DFT results

Bi3Ba6O2 (I4/mmm) | r2SCAN+rVV10 | electronic density of states near the Fermi level (within about 0.4 eV): 0.671 states/eV per atom
AgCuTiF8 (P3m1), at 12 GPa | BEEF-vdW (remark: doubtful) | electronic density of states near the Fermi level (within about 0.4 eV): 0.519 states/eV per atom | largest on-site spin moment: 0.248 μB
Mn5Cu (Cmmm) | GGA-PBEsol | electronic density of states near the Fermi level (within about 0.4 eV): 1.113 states/eV per atom | Voigt–Reuss–Hill shear modulus: 112.3 GPa | isotropic Young's modulus in the Voigt–Reuss–Hill (VRH) scheme: 276.3 GPa | largest on-site spin moment: 1.852 μB | Voigt-Reuss-Hill Poisson ratio ν_VRH: 0.230 | aggregate compressional wave velocity VP: 6.082 km s⁻¹
NbS2 (P63/mmc), uniaxially strained by -3% along [11-20], zero transverse strain | r2SCAN+D3(BJ) | electronic density of states near the Fermi level (within about 0.4 eV): 0.549 states/eV per atom | E_strain: 10.11 meV per atom | axial stress under uniaxial loading (tensile positive): -6.032 GPa
In2GaFe5 (P4/mmm), at 5 GPa | GGA-PBEsol | electronic density of states near the Fermi level (within about 0.4 eV): 0.963 states/eV per atom | spin polarisation near the Fermi level: -47.53 % | largest on-site spin moment: 2.640 μB
Bi5SiS5 (C2/m) | WC | electronic density of states near the Fermi level (within about 0.4 eV): 0.372 states/eV per atom
NiZrGe (Pnma), uniaxial strain ε = +2% along [100] | mBEEF | electronic density of states near the Fermi level (within about 0.4 eV): 0.430 states/eV per atom
Co3Sc6AsP2 (C2), at 10 GPa | GGA-PBEsol | electronic density of states near the Fermi level (within about 0.4 eV): 0.653 states/eV per atom
SnTi2ZrTe8 (P2) | MGGAC | electronic density of states near the Fermi level (within about 0.4 eV): 0.340 states/eV per atom
Ti3Ru5Al4 (Pmm2) | GGA-PBEsol | electronic density of states near the Fermi level (within about 0.4 eV): 0.492 states/eV per atom
Co6Fe3Al2In (Immm), -2.25% uniaxial strain along [100] | HSE | electronic density of states near the Fermi level (within about 0.4 eV): 0.305 states/eV per atom | spin polarisation near the Fermi level: -21.02 % | largest on-site spin moment: 3.207 μB
Ni10Mn (C2/m), uniaxially strained by +3.6% along [010], zero transverse strain | GGA-PBEsol | electronic density of states near the Fermi level (within about 0.4 eV): 1.453 states/eV per atom | spin polarisation near the Fermi level: -44.25 % | largest on-site spin moment: 3.140 μB | E_strain: 11.97 meV per atom | axial stress under uniaxial loading (tensile positive): 9.820 GPa
FeIr3 (Pm-3m), +1.5% uniaxial strain along [110] | OFR2 | electronic density of states near the Fermi level (within about 0.4 eV): 1.029 states/eV per atom | largest on-site spin moment: 2.681 μB
Sn3Pd2Ag6Sb (Pmm2) | vdW-DF-cx | electronic density of states near the Fermi level (within about 0.4 eV): 0.431 states/eV per atom
CuTaTe5 (Cmcm) | BEEF-vdW (remark: doubtful) | electronic density of states near the Fermi level (within about 0.4 eV): 0.431 states/eV per atom
C8H6N2O2Te4 (P-1), (010) in-plane biaxial strain of -3% | r2SCAN+D3(BJ)+SOC | electronic density of states near the Fermi level (within about 0.4 eV): 0.085 states/eV per atom
Ta2P (Pnma) | OFR2 | electronic density of states near the Fermi level (within about 0.4 eV): 0.550 states/eV per atom
CrGaBr2F (P4/mmm), spins ferromagnetic | WC | electronic density of states near the Fermi level (within about 0.4 eV): 0.172 states/eV per atom | spin polarisation near the Fermi level: 90.90 % | largest on-site spin moment: 3.405 μB
Au2PdNi3Ta2 (Ibam), ordered Ibam structure with 50% unlike-atom pairs | GGA-PBEsol | electronic density of states near the Fermi level (within about 0.4 eV): 0.721 states/eV per atom | Voigt–Reuss–Hill shear modulus: 68.07 GPa | isotropic Young's modulus in the Voigt–Reuss–Hill (VRH) scheme: 185.9 GPa | max. Γ phonon freq. (computed cell): 224.6 cm^-1 | ΔE relative to the C222 configuration: -5.871 meV per atom | Voigt-Reuss-Hill Poisson ratio ν_VRH: 0.366
Cu3Ni6Ru4Co2 (C2/m), uniaxially strained by -2.25% along [010], zero transverse strain | GGA-PBEsol | electronic density of states near the Fermi level (within about 0.4 eV): 1.190 states/eV per atom | spin polarisation near the Fermi level: -11.34 % | largest on-site spin moment: 0.862 μB | E_strain: 7.856 meV per atom | axial stress under uniaxial loading (tensile positive): -10.04 GPa
MgSiB4 (Cmmm) | TM | electronic density of states near the Fermi level (within about 0.4 eV): 0.150 states/eV per atom
V2Nb2O7 (C2/m), on the lattice of V2Ti2O7 | GGA-PBEsol | electronic density of states near the Fermi level (within about 0.4 eV): 0.497 states/eV per atom | spin polarisation near the Fermi level: 50.07 % | largest on-site spin moment: 1.833 μB
FeMnRb2C6N6 (Fm-3m), uniaxial strain ε = +0.5% along [111] | AM05 | electronic density of states near the Fermi level (within about 0.4 eV): 0.269 states/eV per atom | spin polarisation near the Fermi level: -88.74 % | largest on-site spin moment: 0.871 μB
TaNbS4 (P-3m1), +1% biaxial strain in the (0001) plane | DFT-LDA | electronic density of states near the Fermi level (within about 0.4 eV): 0.702 states/eV per atom